First-principles data

With ωB97M-V/C-PCM//B3LYP-D4, we obtain for the aqueous oxidation of the Si-Si bond of SiH2(OH)-Si(GeH3)3 (a cluster model of SiGe) by HO2⁻ (3 further explicit waters, etchant at 1 mol/L, multistep oxidation) (remark: this method missed its lab check) a ΔGRC relative to isolated reactants (T = 25 °C) of -12.3 kJ mol⁻¹, a Gibbs energy of activation Δ‡G for TS1 measured from the isolated reactants (formation of the Si-O bond, 25 °C) of 13.1 kJ mol⁻¹, a free energy of the adduct intermediate relative to the isolated reactants at 25 °C of -10.2 kJ mol⁻¹, a ΔG‡ of TS2 for Si–O formation with Si–Si cleavage, O–O cleavage and H transfer at 25 °C, measured from the separated reactants of -6.9 kJ mol⁻¹ and a G(product complex) − G(separated reactants) at 25 °C of -516.4 kJ mol⁻¹.
Calculations on the gas-phase reaction cyclo[C(CH3)(SiH3)CHCHCHCH] → cyclo[C(CH2)CHCHCHCH] + SiH4 with r2SCAN-D4//PBE0-D3(BJ) (remark: not checked against measurements) yield an enthalpy of reaction at 298 K of 113.0 kJ mol⁻¹.
With LDA, we obtain for Zn/Hf co-substituted AlN in the layered hexagonal phase, kept flat, with cation-site fractions of 25% and 25%, respectively (stress-free, one quasi-random Al24Zn12Hf12N48 cell) (remark: not checked against measurements) an a-axis lattice constant of 3.421 Å and a unit-cell parameter c of 4.342 Å.
With r2SCAN+rVV10, we obtain for the etch step (*O)SnF3 + HF(g) + H2O(g) → *OH + H2O(g) + SnF4(g) (HF breaking the last Sn-O back bond, with H2O as the proton's relay; once the site has reacted with 2 HF; Sn in place of the reacting Si atom; the site also has a dative bond to *OH) on α-cristobalite SiO2(101) with 4.9 single silanols per nm² (1.63 nm² cell) (remark: the saddle covers only a later part of the step) a ZPE correction to ETS (referenced to the separated reactants) of 0.17 eV.
Calculations on CH₄* → CH₃* + H* over Ru(0001) with a CH₃ precoverage of 6.9 per nm² (1.02 nm² cell) with harmonic transition-state theory on RPBE//rev-vdW-DF2 (remark: the reactant is unbound in this method, so this means little) yield a log₁₀ of the forward rate constant kf (s⁻¹) at 200 °C of -1.1, a log₁₀ of the forward rate constant kf (s⁻¹) at 300 °C of 0.9 and a log₁₀ of the forward rate constant kf (s⁻¹) at 400 °C of 2.3.
Calculations on the gas-phase reaction Al(CH3CH(CH3)O)(N(CH3)2)2 → AlH(N(CH3)2)2 + CH3C(CH3)O with ωB97M-V//PBE0-D3(BJ) in PySCF (remark: this method missed its lab check on main-group barriers; the saddle lies below the separated products) yield an Eyring activation enthalpy at 298 K (single step) of 150.3 kJ mol⁻¹.
With HSE06, we obtain for a substitutional nitrogen impurity (N_O) in amorphous Ga₂O₃ (at an O site originally bonded to Ga at 1.82 Å, Ga at 1.87 Å, Ga at 2.16 Å) (remark: a learned potential made the glass; not checked against measurements, and a related check on crystals missed; a single hole may be bound too weakly; one site in one model) an effective correlation energy U of -0.27 eV.
With r2SCAN on HSE06 geometries, we obtain for v_Mg in MgO (charge 0, spin 1, about D4h symmetry, nucleus: O with 5 Mg at 2.01 to 2.06 Å, 3.05 Å from the atom with the most spin, mean of 4 alike) (remark: HSE06, which gave the structure, may spread the hole too far; the sign means little, as η is near 1) a ¹⁷O quadrupolar coupling constant CQ of 0.58 MHz.
Calculations on the reaction Ti(CH3CH(CH2)CH3)CpCl2* + H* → TiCpCl2* + CH3CH(CH3)CH3* on Al-terminated Al3Ti(110) with rev-vdW-DF2 (remark: this method puts whole depositions too far uphill) yield a reaction energy for separately adsorbed reactants and products of -1.37 eV.
With r2SCAN, we obtain for cleavage through a sheet of Cr on Cu sites in the (111) plane of Cu in Fm-3m (4.52 Cr per nm² or 1 per 4 primitive cells of the plane, neutral cell, cut between atomic planes 2.06 Å apart) a traction at a rigid opening displacement of 2.2 Å of 4.14 GPa.
With r2SCAN, we obtain for a Ga atom (bonded to 4 O; 3.94 Å from the defect) at interstitial H (charge -1; as H on metal; nearest metals Zn at 1.7 Å, In at 2.0 Å, In at 2.6 Å, Zn at 3.0 Å and Ga at 3.1 Å) in amorphous InGaZnO_x (In/Ga/Zn molar ratio 1/2/1) (remark: not checked against measurements; a learned potential made the glass; usually not the lowest form at this charge; without the cell's charged background, about 0.2 eV higher per unit of positive charge; with the core hole its sign may differ) a Ga 1s binding energy shift in the initial-state approximation, relative to the Ga mean in the pristine film of -0.16 eV and an initial-state Ga 1s core-level binding energy shift relative to the same atom in the defect-free structure of -0.06 eV.
With r2SCAN+rVV10, we obtain for an O atom (bonded to H and C; donating an H bond to O) of intact adsorbed acetic acid on Al₂O₃ (amorphous, 7.2 surface OH per nm²) (coverage 0.90 per nm²) (remark: one small patch, and a learned potential made the glass; the surface is metastable, as it has a lower form) a d(O–H) of 1.05 Å, a d(O–C) of 1.29 Å, a H-bond distance between its own H and the accepting O atom of 1.50 Å and a vertical position with respect to the top non-H surface atom prior to adsorption of 1.3 Å.